Simulation summary

Compound & Case & Theory & Remark & Result \\
\hline
clean Ga-adatom GaN(0001)-(2×2) surface & neutral Sn atom on Ga's site, 1.05 nm² cell & RPBE//r2SCAN+rVV10 & r2SCAN+rVV10 missed its lab check; the polar slab has an unscreened field & segregation energy from the fifth atomic layer to the top atomic layer (a site that bears an adatom) (negative if favourable) -1.94 eV; segregation energy from the fifth atomic layer to the top atomic layer (a threefold site) (negative if favourable) -1.80 eV; segregation energy from the fifth atomic layer to the third atomic layer (negative if favourable) -0.27 eV \\
GaN(0001) 2×2 (N adatoms, H-covered) & neutral Ca atom on Ga's site, 1.05 nm² cell & RPBE//r2SCAN+rVV10 & r2SCAN+rVV10 missed its lab check; the polar slab has an unscreened field & segregation energy from the fifth atomic layer to the top atomic layer (a site that bears an adatom) (negative if favourable) -1.88 eV; segregation energy from the fifth atomic layer to the third atomic layer (negative if favourable) -1.69 eV \\